Simulation summary

- H interstitial near the nitrided SiO<sub>2</sub>/4H-SiC interface on the polar faces, 1.5 Å into the amorphous SiO2 from interface 1, the Si face, (0001), of 4H-SiC against nitrided SiO2, bonded to 1 C at charge +2, bonded to 1 C at charge -1: TASK (remark: one site in one model; includes a wider rearrangement of the stack; not converged with the cell's size; the same calculation in HSE06 missed its lab check) (+1/0) charge transition level above the VBM of 4H-SiC 1.21 eV
- near-interface Si dangling bond backed by three C, Al<sub>2</sub>O<sub>3</sub> on 4H-SiC(0001), 0.9 Å from the Al<sub>2</sub>O<sub>3</sub>/4H-SiC(0001) Si-face interface (interface 1), on the 4H-SiC side: DFT (r2SCAN) (remark: one site in one model; the same calculation in HSE06 failed its lab check) (+1/0) charge transition level above the VBM of 4H-SiC 1.14 eV, (0/-1) charge transition level above the VBM of 4H-SiC 2.12 eV